With r2SCAN meta-GGA, we obtain for SrY₂Zn₆ [P6/mmm, No. 191] a formation enthalpy of -0.34 eV/atom.
Calculations on TmYO₂(OH)₂ [Pm, No. 6] with r²SCAN shifted to the HSE06 gap yield a RI (long-wavelength limit) of 1.83, an electronic dielectric constant of 3.33, a refractive index at 589 nm of 1.85, a zero-frequency electronic birefringence Δn(0) of 0.048, an optical anisotropy Δn (589 nm) of 0.049 and a V-number of 53.
Calculations on ZrCoNiIn [F4̄3m, No. 216] with r2SCAN meta-GGA yield a net magnetization of 0.50 μ_B/atom.
Calculations on Rb₂CuCr₄O₁₄·2H₂O [P1̄, No. 2] with r2SCAN meta-GGA yield a conduction-band effective mass of 26.00 m_e.
With r2SCAN meta-GGA, we obtain for YbMgSn [P6̄2m, No. 189] a B/G ratio of 1.30, a vl of 3.81 km/s, a S-wave velocity VS of 2.35 km/s, an average speed of sound of 2.59 km/s, a θD of 261 K and a lower limit of lattice thermal conductivity of 0.54 W/m-K.
With r²SCAN+rVV10 shifted to the HSE06 gap, we obtain for RaSr₄Cl₁₀ [R3̄m, No. 166] a RI (long-wavelength limit) of 1.69, an electronic dielectric constant of 2.87, a refractive index at 589 nm of 1.71, a zero-frequency electronic birefringence Δn(0) of 0.001, an optical anisotropy Δn (589 nm) of 0.001 and a V-number of 50.
Calculations on Pt₂CrAl [I4/mmm, No. 139] with r2SCAN meta-GGA yield a density of states at the Fermi energy including spin-orbit interaction of 0.32 per eV per atom and an E_coh (SOC) of 5.09 eV/atom.
With r2SCAN meta-GGA, we obtain for Zr₂Cu₂SnSiAs₂ [P4̄m2, No. 115] an interband contribution to ε2 at 3 eV of 17 and an interband contribution to ε2 at 5 eV of 12.
Calculations on La2Ni16Al [R3m] with r2SCAN meta-GGA (remark: metallic, and in good metals electrons carry most of the heat) yield a B/G ratio of 2.14, a vl of 5.43 km/s, a S-wave velocity VS of 2.92 km/s, an average speed of sound of 3.26 km/s, a θD of 414 K and a lower limit of lattice thermal conductivity of 1.1 W/m-K.
Calculations on Hf₆ZnSn₂ [P6̄2m, No. 189] with r2SCAN meta-GGA yield a Hf 5d electron count per atom (filled states) of 3.1, a centroid of the occupied Hf 5d PDOS (EF = 0) of -1.51 eV, a Zn 3d electron count per atom (filled states) of 9.9, a centroid of the occupied Zn 3d PDOS (EF = 0) of -7.33 eV, a Sn 5s electron count per atom (filled states) of 1.3 and a centroid of the occupied Sn 5s PDOS (EF = 0) of -8.00 eV.
Calculations on Nb₃SiS₆ [P6₃22, No. 182] with r2SCAN meta-GGA yield an interband contribution to ε2 at 0.5 eV of 9.0, an interband contribution to ε2 at 0.75 eV of 4.2, an interband contribution to ε2 at 1 eV of 4.9, an interband contribution to ε2 at 1.25 eV of 0.59, an interband contribution to ε2 at 1.5 eV of 0.98 and an interband contribution to ε2 at 2 eV of 13.
With r2SCAN meta-GGA, we obtain for GeRuSe [Pmn2₁, No. 31] a band gap Eg neglecting spin-orbit coupling (r2SCAN) of 0.71 eV.